Ni2InGe (P21/m) by linear response in r²SCAN -> electron-phonon coupling λ in r2SCAN, with any correction for spin-orbit coupling 0.33
Al₂AgPr (#166) by linear response in r²SCAN -> electron-phonon coupling λ in r2SCAN, with any correction for spin-orbit coupling 0.57
Ni₅Si₃ (#193) by linear response in r²SCAN -> electron-phonon coupling λ in r2SCAN, with any correction for spin-orbit coupling 0.31
NbTi₄Ge₃ (#162), spin-orbit: if heavy by linear response in r²SCAN -> electron-phonon coupling λ in r2SCAN, with any correction for spin-orbit coupling 0.40
Cu₆La₂Ca (#191) by linear response in r²SCAN -> electron-phonon coupling λ in r2SCAN, with any correction for spin-orbit coupling 0.47